formula & symmetry & case & method & remark & result \\
\hline
W & Im-3m & ordered alloy with Zr on 1 of 16 W sites, neutral W15Zr cell of symmetry Pm-3m, in tension along [100], other stresses relaxed & DFT-r2SCAN & - & deformation energy ΔE at 1% strain in tension 2.1 meV atom⁻¹; deformation energy ΔE at 2.5% strain in tension 12.8 meV atom⁻¹; deformation energy ΔE at 5% strain in tension 47.5 meV atom⁻¹; deformation energy ΔE at 7.5% strain in tension 97.7 meV atom⁻¹; deformation energy ΔE at 10% strain in tension 159.0 meV atom⁻¹; deformation energy ΔE at 12.5% strain in tension 227.0 meV atom⁻¹ \\
GaAs & F-43m & ordered alloy with Si on 1 of 8 As sites, neutral Ga8As7Si cell of symmetry F-43m, in shear on (111) along [11-2], other stresses relaxed & DFT-r2SCAN & - & energy increase ΔE relative to the unsheared crystal at 21% shear strain 84.5 meV atom⁻¹; energy increase ΔE relative to the unsheared crystal at 24.5% shear strain 111.8 meV atom⁻¹; energy increase ΔE relative to the unsheared crystal at 28% shear strain 141.5 meV atom⁻¹; energy increase ΔE relative to the unsheared crystal at 31.5% shear strain 172.9 meV atom⁻¹; energy increase ΔE relative to the unsheared crystal at 35% shear strain 205.2 meV atom⁻¹; energy increase ΔE relative to the unsheared crystal at 38.5% shear strain 237.9 meV atom⁻¹ \\
tetragonal Mo$_{5}$Si$_{3}$ & I4/mcm, #140 & W$_{5}$Si$_{3}$-type, uniaxial tension along [001], other stress components relaxed & DFT-r2SCAN & past the first instability in r2SCAN & deformation energy ΔE at 10% strain in tension 114.8 meV atom⁻¹; deformation energy ΔE at 12.5% strain in tension 164.9 meV atom⁻¹; deformation energy ΔE at 15% strain in tension 217.6 meV atom⁻¹; deformation energy ΔE at 17.5% strain in tension 271.9 meV atom⁻¹; deformation energy ΔE at 20% strain in tension 327.5 meV atom⁻¹; deformation energy ΔE at 22.5% strain in tension 384.1 meV atom⁻¹ \\
cubic ZnS & F-43m, #216 & tensile loading in the [110] direction, uniaxial stress state & DFT-r2SCAN & - & deformation energy ΔE at 1% strain in tension 0.7 meV atom⁻¹; deformation energy ΔE at 2.5% strain in tension 3.8 meV atom⁻¹; deformation energy ΔE at 5% strain in tension 14.2 meV atom⁻¹; deformation energy ΔE at 7.5% strain in tension 30.2 meV atom⁻¹; deformation energy ΔE at 10% strain in tension 50.9 meV atom⁻¹; deformation energy ΔE at 12.5% strain in tension 75.3 meV atom⁻¹ \\
cubic Al$_{3}$Sc & Pm-3m, #221 & Cu3Au-type (L1_2) structure, compressive loading along [100], other stress components fully relaxed & DFT-r2SCAN & - & strain energy at 11% compressive strain 125.5 meV atom⁻¹; strain energy at 11.4% compressive strain 135.2 meV atom⁻¹; strain energy at 12% compressive strain 147.6 meV atom⁻¹; strain energy at 14% compressive strain 183.9 meV atom⁻¹ \\
InP & F-43m, #216 & ordered Ge-for-In substitution (1 per 8 In sites), cell formula In$_{7}$GeP$_{8}$, SG F-43m, charge 0, shear plane (111), shear direction [11-2], other σ$_{ij}$ = 0 & DFT-r2SCAN & - & energy increase ΔE relative to the unsheared crystal at 42% shear strain 178.6 meV atom⁻¹ \\
tetragonal TaAl$_{3}$ & I4/mmm, #139 & D0₂₂ structure, compressive loading in the [110] direction, remaining stresses relaxed & DFT-r2SCAN & - & strain energy at 0.8% compressive strain 1.0 meV atom⁻¹; strain energy at 2% compressive strain 6.6 meV atom⁻¹; strain energy at 4% compressive strain 28.4 meV atom⁻¹; strain energy at 6% compressive strain 68.1 meV atom⁻¹; strain energy at 8% compressive strain 129.2 meV atom⁻¹; strain energy at 10% compressive strain 215.6 meV atom⁻¹ \\
cubic Ni & Fm-3m, #225 & fully relaxed (111)[1-10] shear deformation & DFT-PBEsol & - & energy increase ΔE relative to the unsheared crystal at 1.4% shear strain 0.5 meV atom⁻¹; energy increase ΔE relative to the unsheared crystal at 3.5% shear strain 3.4 meV atom⁻¹; energy increase ΔE relative to the unsheared crystal at 7% shear strain 12.8 meV atom⁻¹; energy increase ΔE relative to the unsheared crystal at 10.5% shear strain 26.7 meV atom⁻¹; energy increase ΔE relative to the unsheared crystal at 12.2% shear strain 34.7 meV atom⁻¹; energy increase ΔE relative to the unsheared crystal at 14% shear strain 43.0 meV atom⁻¹ \\
hexagonal CrSi$_{2}$ & P6$_{2}$22, #180 & C40 phase, pure shear stress on the (11-21) plane in the [1-100] direction & DFT-r2SCAN & - & energy increase ΔE relative to the unsheared crystal at 21% shear strain 242.1 meV atom⁻¹; energy increase ΔE relative to the unsheared crystal at 24.5% shear strain 304.8 meV atom⁻¹; energy increase ΔE relative to the unsheared crystal at 28% shear strain 357.8 meV atom⁻¹ \\